First-principles data

unpassivated a-InGaZnO4, recoil ejection of Ga from the surface, 1.16 nm² slab at 0 K, Ga launched at 14.85 eV along the outward normal from 1.28 Å below the top atom, 4 bonds to substrate O, single run | r2SCAN molecular dynamics (remark: a learned potential made the glass) | backward pull on the Ga atom 8.45 fs into the trajectory 4.33 eV/Å | backward pull on the Ga atom 17.68 fs into the trajectory 4.79 eV/Å | backward pull on the Ga atom 26.18 fs into the trajectory 4.02 eV/Å | backward pull on the Ga atom 37.6 fs into the trajectory 3.14 eV/Å | backward pull on the Ga atom 50.47 fs into the trajectory 1.76 eV/Å | backward pull on the Ga atom 62.11 fs into the trajectory 1.63 eV/Å